tetragonal silicon disulfide / r2SCAN / average electron effective mass 0.53 m0
NaMgBi (P4/nmm) / r2SCAN+rVV10 / average electron effective mass 0.08 m0
ZnGeTeO6 (P312) / r2SCAN / average electron effective mass 0.29 m0
silver aluminum oxide (Pna21) / r2SCAN / average electron effective mass 0.39 m0